Computed values

We ran v2-sregTM on Cd$_{2}$BaK$_{2}$S$_{4}$ (space group C2/m, monoclinic) (remark: doubtful) and found that its directionally averaged hole effective mass (harmonic mean) is 1.150 m_0. We ran DFT (PBEsol) on copper metavanadate (CuV$_{2}$O$_{6}$) (space group P-1, triclinic) (remark: doubtful) and found that its directionally averaged hole effective mass (harmonic mean) is 3.835 m_0. When Ag$_{2}$CaBaTe$_{2}$F$_{2}$ (space group P4mm, tetragonal) is calculated with r2SCAN meta-GGA, the directionally averaged hole effective mass (harmonic mean) is 0.509 m_0. We ran rVV10 on C2H6Zn (space group P21/c) (at 2 GPa) (remark: doubtful: it relaxed to a cell whose proportions differ from the given one's by over 8%) and found that its directionally averaged hole effective mass (harmonic mean) is 1.754 m_0. We ran r2SCAN meta-GGA on CuS$_{2}$O$_{7}$ (space group P-1, triclinic) (remark: doubtful) and found that its directionally averaged hole effective mass (harmonic mean) is 4.282 m_0. We ran r²SCAN+rVV10 on Sb$_{4}$SSe$_{3}$Te$_{2}$ (space group R3m, rhombohedral) (biaxially strained by -3% in the (0001) plane, cell otherwise fixed) (remark: doubtful: the gap is so narrow that the bands may be inverted) and found that its directionally averaged hole effective mass (harmonic mean) is 0.397 m_0. We ran DFT-LDA on C$_{4}$S$_{6}$ (space group P2$_{1}$/c, monoclinic) and found that its directionally averaged hole effective mass (harmonic mean) is 2.053 m_0. When C4H12Cl2CoN20 (space group P4nc) (at 16 GPa) is calculated with r2SCAN meta-GGA (remark: doubtful), the directionally averaged hole effective mass (harmonic mean) is 1.006 m_0. We ran LDA+SOC on As$_{2}$SSe$_{2}$ (space group C2/m, monoclinic) (at 0.5 GPa) and found that its directionally averaged hole effective mass (harmonic mean) is 0.416 m_0. When Pb7STe6 (space group C2/m) (+0.5% biaxial strain in the (001) plane) is calculated with DFT (PBEsol) (remark: doubtful), the directionally averaged hole effective mass (harmonic mean) is 0.111 m_0. We ran r2SCAN meta-GGA on Sr4CuAuSb2 (space group P4/mmm) and found that its directionally averaged hole effective mass (harmonic mean) is 0.095 m_0, its shear modulus (VRH average) is 23.66 GPa, its E$_{VRH}$ is 59.04 GPa, its C$_{11}$ is 69.45 GPa and its C$_{12}$ is 31.42 GPa. When SnH$_{3}$Cl (space group Cmc2$_{1}$, orthorhombic) is calculated with DFT-LDA, the directionally averaged hole effective mass (harmonic mean) is 1.653 m_0.